First-principles data

Q: What does DFT (PBE) give for monoclinic ordered Si0.75Ge0.25O2 in C2 (remark: doubtful: it includes the strain energy of another functional's geometry)?
A: The mixing energy relative to SiO2 and GeO2 in the P41212 structure is 7.583 meV atom⁻¹.